Simulation summary

rev-vdW-DF2 predicts that the band of the bend of OH bonded to Si (mixed with the motion of the slab's own bonds; the higher in wavenumber of 2 such; one mode per cell) at the reacting site before the step O-H* + SiHCl3 → O-SiHCl2* + HCl on amorphous SiO2 with 4.1 OH/nm² (1.5 nm² cell) (remark: such values missed their lab check in r2SCAN+rVV10; one small patch, and a learned potential made the glass; less sure, as it couples to atoms that were held) has a harmonic wavenumber of 852 cm-1.
r2SCAN meta-GGA gives S_N-Be_Ga in wurtzite GaN (charge 0, Cs symmetry, local vibrational mode: the highest of 5, in a phonon gap) (remark: its lab check passed, but had no case like this) a harmonic wavenumber of 469 cm-1.